formula  space group  system  theory  magnetic moment [μB per atom]
NiV2O6  C2/c  (001) surface, 5.3 Å film  mBEEF  0.22